Simulation summary

crystal, system, method, remark, segregation energy from its most stable site in bulk Cu (negative if bound) (most stable site) [eV]
Ru solute at the Σ19(331)[1-10] STGB in fcc Cu, 0.9 solute atoms/nm², r²SCAN, this method missed its lab check, -0.12